DFT results

With r2SCAN+U, we obtain for Li₂Zn₁₁Ni₉Mn₂O₂₄ (space group No. 164) (remark: the magnetic order is undecided) a magnetic moment of 0.04 Bohr magnetons per atom.
Calculations on Mg₂Cu₃Ge (space group No. 194) with r²SCAN yield a magnetic moment of 0.00 Bohr magnetons per atom.
With r²SCAN, we obtain for OsBeSi (space group Pnma) a magnetic moment of 0.00 Bohr magnetons per atom.
With r2SCAN+rVV10, we obtain for CsInHfBr6 (space group F-43m) a magnetic moment of 0.00 Bohr magnetons per atom.
With r²SCAN, we obtain for MnNi₂Zn (space group No. 225) a magnetic moment of 1.25 Bohr magnetons per atom.
Calculations on MnTa₃Se₆ (space group No. 182) with r2SCAN+rVV10 yield a magnetic moment of 0.44 Bohr magnetons per atom.
With r2SCAN+U, we obtain for tetragonal barium tetrafluorostannate a magnetic moment of 0.00 Bohr magnetons per atom.
Calculations on Ca2Eu(BO3)2 (space group C2/c) with r²SCAN (remark: the magnetic order is undecided) yield a magnetic moment of 0.64 Bohr magnetons per atom.
Calculations on ordered ZnTe₀.₅Se₀.₅ (space group No. 122) with r2SCAN+rVV10 yield a magnetic moment of 0.00 Bohr magnetons per atom.
With r²SCAN, we obtain for NaRhRuO₄ (space group No. 62) a magnetic moment of 0.00 Bohr magnetons per atom.
With r²SCAN, we obtain for SrCuMgGaS₄ (space group No. 144) a magnetic moment of 0.00 Bohr magnetons per atom.
With r²SCAN, we obtain for K₆Na₃Al₃H₄F₁₄ (space group No. 71) a magnetic moment of 0.00 Bohr magnetons per atom.
Calculations on V₂Mo₂O₁₁ (space group No. 12) with r2SCAN+rVV10 yield a magnetic moment of 0.00 Bohr magnetons per atom.
Calculations on Ag₇MnTiV₇O₈F₃₂ (space group No. 1) with HSEsol (remark: the magnetic order is undecided) yield a magnetic moment of 0.09 Bohr magnetons per atom.
With r2SCAN+rVV10, we obtain for wurtzite InSb (space group P63mc) a magnetic moment of 0.00 Bohr magnetons per atom.
Calculations on LaZrGe₂ (space group No. 11) with r2SCAN+rVV10 yield a magnetic moment of 0.00 Bohr magnetons per atom.
Calculations on Pt₃Ru₂IrO₁₂ (space group No. 65) with r²SCAN (remark: the magnetic order is undecided) yield a magnetic moment of 0.00 Bohr magnetons per atom.
Calculations on In25Se24 (space group C2/m) with r2SCAN+rVV10 yield a magnetic moment of 0.00 Bohr magnetons per atom.
Calculations on ordered K₁.₅Na₀.₅FeO₄ (space group No. 15) with r²SCAN yield a magnetic moment of 0.00 Bohr magnetons per atom.
Calculations on In3Sb4Se3 (space group P-3m1) with r²SCAN yield a magnetic moment of 0.00 Bohr magnetons per atom.
With r²SCAN, we obtain for SrAs (space group No. 71) a magnetic moment of 0.00 Bohr magnetons per atom.
With r²SCAN, we obtain for Ca₂ZnGa (space group No. 225) a magnetic moment of 0.00 Bohr magnetons per atom.
With r²SCAN, we obtain for BaSrMgMoO₆ (space group No. 216) a magnetic moment of 0.00 Bohr magnetons per atom.
With r²SCAN, we obtain for SrPt₂O₅ (space group No. 136) a magnetic moment of 0.00 Bohr magnetons per atom.
With r²SCAN, we obtain for Zr₂₀Cd₇Ga₅N₁₂ (space group No. 156) a magnetic moment of 0.00 Bohr magnetons per atom.
Calculations on MnCu3P2 (space group R-3m) with r²SCAN yield a magnetic moment of 0.00 Bohr magnetons per atom.
With r²SCAN, we obtain for CsNdIr₄Si₄ (space group No. 123) (remark: 4f moments left out) a magnetic moment of 0.00 Bohr magnetons per atom.
With PBE0, we obtain for OsC₃O₃Cl₂ (space group No. 144) a magnetic moment of 0.00 Bohr magnetons per atom.
With r2SCAN+U, we obtain for orthorhombic calcium manganite a magnetic moment of 0.00 Bohr magnetons per atom.
Calculations on Au₄Hg₂Cd₃ (space group No. 139) with r²SCAN yield a magnetic moment of 0.00 Bohr magnetons per atom.
Calculations on Sm₂ErAu₃Sb₄ (space group No. 122) with r²SCAN (remark: 4f moments left out) yield a magnetic moment of 0.00 Bohr magnetons per atom.
With r²SCAN, we obtain for Lu2VN2S2 (space group I41/acd) (remark: the magnetic order is undecided) a magnetic moment of 0.14 Bohr magnetons per atom.